Calculated properties

[r2SCAN+rVV10] Sb6S4Se2Te3 (Cm, monoclinic), isolated sheet, 2L: orientationally averaged effective hole mass (harmonic average) = 0.510 m_0
[r²SCAN] Pt3NiTi4Ge4 (P-43m, cubic): orientationally averaged effective hole mass (harmonic average) = 0.659 m_0, G_VRH = 72.86 GPa, modulus of elasticity (Hill average) = 190.4 GPa, ΔH_mix relative to TiPtGe (F-43m) and TiNiGe (F-43m) = 14.36 meV atom⁻¹, polycrystalline Poisson's ratio ν (Hill average) = 0.307, longitudinal sound speed in the polycrystalline material = 5.320 km s⁻¹
[r²SCAN] GaCuSTe (Cc, monoclinic): orientationally averaged effective hole mass (harmonic average) = 0.285 m_0
[PBEsol] ordered CdS0.2Se0.8 (Cm, monoclinic): orientationally averaged effective hole mass (harmonic average) = 0.158 m_0
[r²SCAN] ZrAg3KSe2S2 (Cmm2, orthorhombic): orientationally averaged effective hole mass (harmonic average) = 0.918 m_0, ΔH_mix relative to KAg3ZrSe4 (P-43m) and KAg3ZrS4 (P-43m) = -8.55 meV atom⁻¹
[PBEsol] ZnBe3TeS3 (R3m, rhombohedral): orientationally averaged effective hole mass (harmonic average) = 0.405 m_0, G_VRH = 47.52 GPa, modulus of elasticity (Hill average) = 118.9 GPa, highest Γ-point phonon frequency of the simulation cell = 606.2 1/cm, ΔH_mix relative to Be3ZnTe4 (P-43m) and Be3ZnS4 (P-43m) = 73.59 meV atom⁻¹, polycrystalline Poisson's ratio ν (Hill average) = 0.252
[rVV10] molybdenum ditelluride (P-6m2, hexagonal), isolated sheet, 2L: orientationally averaged effective hole mass (harmonic average) = 3.259 m_0
[OFR2] half-Heusler NiTiGe (F-43m, cubic): orientationally averaged effective hole mass (harmonic average) = 0.835 m_0
[WC] calcium stannate (Cmcm, orthorhombic): orientationally averaged effective hole mass (harmonic average) = 1.070 m_0
[r²SCAN] Sr2Sn2Se3S (Cm): orientationally averaged effective hole mass (harmonic average) = 0.124 m_0, ΔH_mix relative to SrSnS2 (Cm) and SrSnSe2 (Cm) = -2.960 meV atom⁻¹
[r²SCAN] ZnCa2NAs (P2_1/m, monoclinic): orientationally averaged effective hole mass (harmonic average) = 0.246 m_0
[vdW-DF-cx] Cu2SiS2Se (Imm2, orthorhombic) (remark: doubtful): orientationally averaged effective hole mass (harmonic average) = 1.120 m_0
[r²SCAN] NiSrTeO6 (P312, trigonal): orientationally averaged effective hole mass (harmonic average) = 3.227 m_0
[PBEsol] ScIn2Al2N5 (Cm) (remark: doubtful): orientationally averaged effective hole mass (harmonic average) = 1.445 m_0
[PBEsol] Hg2Zn8S2Te5Se3 (C2): orientationally averaged effective hole mass (harmonic average) = 0.157 m_0, median photon energy hν for optical transitions = 4.158 eV, ΔH_mix relative to HgZn4SSe4 (I-4m2) and HgZn4STe4 (I-4m2) = 11.16 meV atom⁻¹
[r²SCAN] Hg2MgSe2S (P1, triclinic): orientationally averaged effective hole mass (harmonic average) = 0.179 m_0, G_VRH = 15.18 GPa, modulus of elasticity (Hill average) = 41.51 GPa, ΔH_mix relative to MgHg2S3 (Cm) and MgHg2Se3 (Cm) = -0.071 meV atom⁻¹, polycrystalline Poisson's ratio ν (Hill average) = 0.368, longitudinal sound speed in the polycrystalline material = 3.400 km s⁻¹
[LDA (VWN)] zirconium diselenide (P6_3mc, hexagonal), isolated sheet, 4L (remark: doubtful: the gap is so narrow that the bands may be inverted): orientationally averaged effective hole mass (harmonic average) = 0.167 m_0
[LAK] Sn6B3O9BrCl2 (R3, rhombohedral): orientationally averaged effective hole mass (harmonic average) = 1.157 m_0, ΔH_mix relative to Sn2BO3Br (P321) and Sn2BO3Cl (P321) = 1.980 meV atom⁻¹
[rev-vdW-DF2] W6S8TeSe3 (Cm, monoclinic) (remark: doubtful): orientationally averaged effective hole mass (harmonic average) = 0.872 m_0
[r²SCAN] InGa2ScO6 (C2/c, monoclinic) (remark: doubtful): orientationally averaged effective hole mass (harmonic average) = 2.670 m_0
[r²SCAN] CuHfNS (R-3m): orientationally averaged effective hole mass (harmonic average) = 0.948 m_0
[r²SCAN] MgFr2SeS (Ima2, orthorhombic): orientationally averaged effective hole mass (harmonic average) = 1.429 m_0, ΔH_mix relative to Fr2MgS2 (Ibam) and Fr2MgSe2 (Ibam) = 3.319 meV atom⁻¹
[PBEsol] α-tungsten trioxide (P4/nmm, tetragonal) (remark: doubtful): orientationally averaged effective hole mass (harmonic average) = 1.650 m_0
[HLE17] InScTe3 (Cmc2_1, orthorhombic): orientationally averaged effective hole mass (harmonic average) = 0.484 m_0
[HISS] VZnAgO4 (I-4, tetragonal) (remark: doubtful): orientationally averaged effective hole mass (harmonic average) = 5.256 m_0
[MS1] CuScSrTe3 (P2_1/m, monoclinic): orientationally averaged effective hole mass (harmonic average) = 0.453 m_0
[rev-vdW-DF2] W2S2SeTe (Cm): orientationally averaged effective hole mass (harmonic average) = 0.969 m_0
[PBEsol] ReLi2I6 (P-31m, trigonal) (remark: not the ground state; doubtful): orientationally averaged effective hole mass (harmonic average) = 1.138 m_0
[r2SCAN+D4] Zn4MgSe4Te (Imm2, orthorhombic): orientationally averaged effective hole mass (harmonic average) = 0.362 m_0
[r²SCAN] GaLa2Ag3O6 (C2/m, monoclinic): orientationally averaged effective hole mass (harmonic average) = 1.548 m_0
[PBEsol+D3] SnGa4Mg2GeN8 (Amm2, orthorhombic) (remark: doubtful): orientationally averaged effective hole mass (harmonic average) = 1.230 m_0
[LDA] ZrGeSeTe3 (Cmc21): orientationally averaged effective hole mass (harmonic average) = 0.705 m_0